Computed values

formula  theory  remark  BDE(0 K) [eV]
gas-phase dissociation SiMe3(NHSiMe3) → SiMe2(NHSiMe3) + CH3  ωB97M-V//ωB97X-D3(BJ)  not checked against measurements  4.02